According to DFT (r2SCAN), an In atom (bonded to 5 O and 1 H; to 5 O without the defect; 2.33 Å from the defect) at interstitial H (charge -1; as H on metal; nearest metals In at 1.9 Å, In at 1.9 Å, In at 2.3 Å, In at 3.0 Å and Zn at 3.6 Å) in a-In-Zn-O (cation ratio In:Zn = 5:1) (remark: not checked against measurements; a learned potential made the glass; usually not the lowest form at this charge; without the cell's charged background, about 0.2 eV higher per unit of positive charge; with the core hole its sign may differ) has an In 1s binding energy shift in the initial-state approximation, relative to the In mean in the pristine film of 0.27 eV and a ΔEB(In 1s, initial state) with respect to the same site in the defect-free cell of 0.29 eV.
At the r2SCAN+rVV10 level, La- and W-codoped o-Hf₀.₅Zr₀.₅O₂ (Pca2₁), La at 6.25% and W at 3.12% of the cation sublattice (fully relaxed, one Zr₁₅Hf₁₄La₂WO₆₄ special quasirandom structure (SQS), single-domain, x_1 along the long axis and x_3 along P, with P referenced to fluorite) (remark: not checked against measurements) shows a stress-form piezoelectric constant (e33) of -1.75 C/m2, a stress-form piezoelectric constant (e31) of -2.12 C/m2, a stress-form piezoelectric constant (e32) of -1.74 C/m2, a stress-form piezoelectric constant (e15) of -0.29 C/m2 and a stress-form piezoelectric constant (e24) of 0.66 C/m2.
According to harmonic transition-state theory on rev-vdW-DF2, the surface reaction of adsorbed WF₆ with adsorbed H, giving adsorbed WF₅ and HF, on Si-terminated tetragonal WSi₂(112) carrying 7.2 pre-adsorbed H per nm² (1.24 nm² surface supercell) (remark: this method missed its lab check on clean surfaces' barriers; the layer rearranges into a higher form than its reference, and a lower one may exist; only an estimate, as no saddle converged; may be too fast, as any rise to the separated fragments isn't counted) has a base-10 logarithm of the per-site forward rate constant in s⁻¹ at 200 °C and unit coverages of -12.6, a base-10 logarithm of the per-site forward rate constant in s⁻¹ at 300 °C and unit coverages of -7.7 and a base-10 logarithm of the per-site forward rate constant in s⁻¹ at 400 °C and unit coverages of -4.2.
At the TASK level, interstitial O near the interface of amorphous Al2O3 on amorphous InGaZnO4 (1.5 Å into the amorphous InGaZnO4 from interface 2, bonded to 1 In + 2 O at charge +2, bonded to 1 Al + 1 Ga + 1 In + 1 Zn at charge -2) (remark: one site in one model; the glass itself may hold the carrier; includes a wider rearrangement of the stack; not converged with the cell's size; its depth differs with its charge; the same calculation in HSE06 missed its lab check) shows an E(+1/-2) − EV, with EV of amorphous InGaZnO₄ of 0.60 eV.
According to HISS, Sn_Zr in monoclinic O₂Zr [P2₁/c] (overall spin moment 1 μB when the defect charge is +1, 0 μB when it is 0) (remark: such values missed their lab check) has an effective harmonic phonon energy of the q = +1 potential energy curve in the +1/0 configuration coordinate diagram of 33 meV, an energy released on relaxing charge state 0 from the equilibrium geometry of charge state +1 to its own of 1.42 eV, a SHR in charge state 0, from the geometry of charge state +1 of 36, an effective harmonic phonon energy of the q = 0 potential energy curve in the +1/0 configuration coordinate diagram of 35 meV and a FWHM at 0 K of the luminescence from electron capture by a centre of charge +1 of 0.58 eV.
According to r2SCAN+rVV10//rev-vdW-DF2, the reaction Ta((CH3)3CN)(HN(CH3)2)(N(CH3)2)(NH)* → Ta((CH3)3CN)(N(CH3)2)(NH)* + HN(CH3)2* on N-terminated ε-TaN(10-11) (remark: this method puts whole depositions too far uphill) has a reaction energy E_rxn, non-interacting separate adsorbates of -1.15 eV.
At the r2SCAN+rVV10 level, one Xe atom in GeS₂ (amorphous) (one amorphous cell, at the diffusion path's bottleneck, nearest atom 2.1 Å from its center in the gas-free matrix, minimum penetrant–matrix distance Xe–S 3.35 Å) (remark: a learned potential made the glass; bonds of the glass change; the top is approximate, as no saddle converged) shows a hop distance over the barrier of 4.2 Å, a maximum net host-atom displacement Δr_max for the jump of 0.5 Å, a diffusion barrier of that individual hop from its less stable site, with coarser settings of 0.35 eV and an energy barrier for that single jump from its lower-energy side at coarser settings of 0.59 eV.
At the r2SCAN+rVV10 level, wurtzite GaN with Mg on 16.7% of the cation sites and Si on 16.7% of the cation sites ((0001) film at +2% biaxial strain, one quasi-random Ga32Mg8Si8N48 cell, uniform polarization reversal through the layered hexagonal structure) (remark: not checked against measurements) shows a transition-state energy for polarization switching, relative to the initial polar state of 431.5 meV per formula unit, an energy of the polarization-reversed state with respect to the starting state, for a fixed dopant arrangement of 3.4 meV per formula unit and a Ps along c (ΔP/2) of 126.7 μC/cm².
According to PBEsol on HSE06 geometries, the (Si_Hf–Ta_Hf) defect complex in HfO₄Zr [Pc] (polar orthorhombic phase, Hf and Zr in alternate (001) planes, charge 0, spin 1/2, about C1 symmetry, nucleus: Zr with 7 O at 2.06 to 2.26 Å, 3.35 Å from the atom with the most spin) (remark: hardly checked against measurements for such a metal; this charge is never the stable one; the isotropic part is numerically unsure by about 3 MHz; the isotropic part lacks core polarization) has an a_iso(⁹¹Zr) of -2.50 MHz.
According to rev-vdW-DF2, AlCl on Al/Co-terminated CoAl(110) in the presence of preadsorbed phosphorus (5.5 × 10¹⁴ atoms/cm²) (0.91 nm² surface supercell) has a shortest interfacial Al–Co bond, adsorbate Al to surface Co of 2.45 Å, a shortest bond from adsorbate Al to surface Al of 2.57 Å, a shortest interfacial Al–P bond, adsorbate Al to surface P of 2.90 Å and an internal Al-Cl bond length of the adsorbate of 2.10 Å.
At the DD-PBE0 on HSE06 geometries level, the (Si_Al–Oᵢ) defect complex in corundum (Al₂O₃) (charge 0, spin 1/2, about C1 symmetry, nucleus: Al with 6 O at 1.83 to 2.06 Å, 2.31 Å from the atom with the most spin) (remark: this charge is never the stable one) shows a ²⁷Al quadrupolar coupling constant of 4.63 MHz and an integrated spin magnetization in the atom's Voronoi volume of -0.009 electrons.
According to DFT (r2SCAN), cleavage through a sheet of interstitial H in the (100) plane of Ir [Fm3̄m] (H in the uncleaved crystal, H areal density 27.08 nm⁻², i.e. 2 per 2D primitive cell, uncharged cell, interlayer spacing 1.92 Å at the cut) (remark: the guests by themselves already part the crystal) has a partial charge on hydrogen from Bader analysis of -0.12 e, a nearest H–Ir separation of 1.786 Å and an expansion perpendicular to the sheet of 2.38 Å.